{"formula": "Sn6Mn6Dy", "sg": "#191", "xc": "PBE", "formation energy from the elements [eV/atom]": -0.1}
{"formula": "Cu3Ni", "sg": "#166", "xc": "PET-OMat-S (machine-learned potential)", "formation energy from the elements [eV/atom]": 0.0}
{"formula": "Zr2PbSnO6", "sg": "#25", "xc": "MACE-MPA-0 (machine-learned potential)", "formation energy from the elements [eV/atom]": -2.6}
{"formula": "ZnPtTaLu", "sg": "#99", "xc": "PET-MAD-S 1.6 (machine-learned potential)", "formation energy from the elements [eV/atom]": -0.5}
{"formula": "TiCrCN", "sg": "#8", "xc": "PET-OMat-S (machine-learned potential)", "formation energy from the elements [eV/atom]": -0.7}
{"formula": "TaV4C5", "sg": "#139", "xc": "PBEsol", "formation energy from the elements [eV/atom]": -0.5}
{"formula": "Hf2ZrNbO8", "sg": "Pmm2", "xc": "PBE", "remark": "doubtful: it includes the strain energy of another functional's geometry", "formation energy from the elements [eV/atom]": -3.2}
{"formula": "NiHoGe3", "sg": "#65", "xc": "PBE", "formation energy from the elements [eV/atom]": -0.6}
{"formula": "HfNbN2", "sg": "Pmmn", "xc": "PBEsol", "formation energy from the elements [eV/atom]": -1.6}
{"formula": "B5AlN4P2", "sg": "#8", "xc": "PET-OMat-S (machine-learned potential)", "formation energy from the elements [eV/atom]": -0.5}
{"formula": "YAlBN3", "sg": "P3m1", "xc": "r2SCAN+rVV10", "formation energy from the elements [eV/atom]": -0.9}
{"formula": "ZrGe", "sg": "Fm-3m", "xc": "PBE", "formation energy from the elements [eV/atom]": -0.8}